Formula  Symmetry  System  Functional  Remark  Result
Sc2IrNiPt2  C2/m  -  DFT-r2SCAN  -  average distance between Ni and its 6 nearest neighbours 2.503 Å; average distance between Pt and its 6 nearest neighbours 2.599 Å
Ba2SrCaS4  Cmmm  -  DFT (LDA)  doubtful: it includes the strain energy of another functional's geometry  formation energy from the elements -2.18 eV/atom
N4Nb3Zr  P-6m2, #187  boron dopant on a nitrogen site (B_N) (next to 6 Nb), substitution level 1/16  PET-MAD-S 1.6 (machine-learned potential)  -  ΔE_sub 1.59 eV
AsCs2SbSr2  P4mm, #99  neutral strontium self-interstitial (Sr_i), supercell size: 24 atoms, reference: pure elements  DFT-HSE06  doubtful: it includes the strain energy of another functional's geometry  ΔE_f 1.64 eV
InSbSn  P63mc, #186  magnesium dopant on an indium site (Mg_In), doped with 12.5% magnesium  r2SCAN-L  -  electronic density of states near the Fermi level (within about 0.4 eV) 0.358 states/eV per atom
As2In6N3P  P31m, #157  -  DFT-r2SCAN  -  electronic density of states near the Fermi level (within about 0.4 eV) 0.130 states/eV per atom
ordered W0.875Mo0.125  R-3m, #166  neutral tungsten vacancy defect (Vac_W) (site 1 of 3), W-rich limit, 32-atom supercell  DFT-r2SCAN  doubtful  ΔE_f 3.63 eV
(10-10) As2BiY3 surface  P-3m1, #164  thickness t = 7.2 Å  WC  doubtful: it includes the strain energy of another functional's geometry  surface energy γ 1.60 J/m2